lone palladium adatom on monolayer WSe2 by r2SCAN+rVV10 → nearest Se neighbor distance at the minimum-energy binding site 2.42 Å, elevation above the unadsorbed surface's outermost atom at the energetically lowest site 1.35 Å, Bader charge at the preferred adsorption site 0.05 e, absolute Hirshfeld spin moment of the adatom at its most stable site 0.00 Bohr magnetons